[LAK on r2SCAN geometries] amorphous InGaZnO4 (a-InGaZnO4), O atom (neighbours Zn at 1.96 Å (which has 4 O), Zn at 1.97 Å (4 O), In at 2.06 Å (4 O); 2.31 Å from the defect) at interstitial H (charge -1; as H on metal; nearest metals In at 1.8 Å, Zn at 2.0 Å, In at 2.2 Å, In at 2.7 Å and Zn at 2.8 Å) (remark: such values missed their lab check; a learned potential made the glass; usually not the lowest form at this charge): ¹⁷O quadrupolar coupling constant C_Q = -4.42 MHz, electric field gradient asymmetry parameter = 0.62